Computed values

Sr$_6$FeN$_5$ (space group #193); r2SCAN meta-GGA; elastic constant (C11): 116 GPa; elastic constant (C12): 53.9 GPa; elastic constant (C13): 34.3 GPa; elastic constant (C33): 133 GPa; elastic constant (C44): 24.6 GPa
Ca$_2$BiNiO$_6$ (space group #11); r2SCAN+U; elastic constant (C44): 76.0 GPa; elastic constant (C55): 35.7 GPa; elastic constant (C66): 54.4 GPa; elastic constant (C15): -1.7 GPa; elastic constant (C25): -8.3 GPa; elastic constant (C35): 30.3 GPa
Mn2ZnGa2 (space group C2/m); r2SCAN meta-GGA; elastic constant (C46): -14.6 GPa
LaPN2 (space group C2/c); r2SCAN meta-GGA; elastic constant (C11): 183 GPa; elastic constant (C12): 46.0 GPa; elastic constant (C13): 83.9 GPa; elastic constant (C22): 147 GPa; elastic constant (C23): 43.7 GPa; elastic constant (C33): 127 GPa
BaBi$_2$ (space group #11); r2SCAN+rVV10; elastic constant (C11): 54.3 GPa; elastic constant (C12): 25.1 GPa; elastic constant (C13): 21.4 GPa; elastic constant (C22): 64.0 GPa; elastic constant (C23): 20.0 GPa; elastic constant (C33): 39.8 GPa
Co$_4$SnSe$_8$ (space group #216); r2SCAN meta-GGA; elastic constant (C11): 94.0 GPa; elastic constant (C12): 54.3 GPa; elastic constant (C44): 43.1 GPa
Ba(BF$_4$)$_2$ (space group #12); r2SCAN meta-GGA; elastic constant (C46): 5.1 GPa
YAu$_7$Al$_5$ (space group #44); r2SCAN meta-GGA; elastic constant (C44): 40.7 GPa; elastic constant (C55): 24.0 GPa; elastic constant (C66): 35.1 GPa